First-principles data

When MgTaInC [P-6m2] is calculated with PBEsol, the average volume per atom is 16.2 Å³/atom.

We ran PBE+D3 on PbSnI6 [R3] and found that its bulk elastic modulus is 11 GPa.